DFT results

Crystal & Symmetry & Case & Functional & Remark & Result \\
\hline
C$_{20}$H$_{10}$N$_{4}$O$_{2}$ & #2 & - & M08-SO & - & computed direct band gap 4.185 eV \\
Ba1 Ge2 P2 & #166 & - & BEEF-vdW & doubtful: it includes the strain energy of another functional's geometry & enthalpy of formation -0.39 eV per atom \\
Cs1 H1 Mo1 O9 P2 & #14 & - & HSE06 & - & computed VBM–CBM gap 4.85 eV \\
Bi2 O1 Sr5 Te1 & #123 & - & r2SCAN & - & second-order elastic constant C$_{13}$ 19.15 GPa; second-order elastic constant C$_{33}$ 73.09 GPa; second-order elastic constant C$_{44}$ 19.58 GPa; Voigt-Reuss-Hill Poisson ratio ν$_{VRH}$ 0.233; polycrystalline longitudinal sound velocity 3.632 km/s; polycrystalline shear wave velocity 2.143 km/s \\
AlB2N2Sb & Imm2 & on the lattice of AlB2N2As & HSE06 & - & average DOS within approximately ±0.2 eV of the Fermi level 0.144 states/eV per atom \\
La2 O6 Sc1 Y1 & #187 & uniaxial ε_[0001] = -3%, ε$_{⊥}$ = 0 & mTASK & - & computed direct band gap 3.320 eV \\
Be1 Ge1 Te4 Tl2 & #121 & I-42m chemical order, 100% hetero-pairs & HSE06 & - & computed VBM–CBM gap 0.91 eV \\
Fe5 Sn1 & #164 & - & PET-OMat-S (machine-learned potential) & - & enthalpy of formation 0.05 eV per atom \\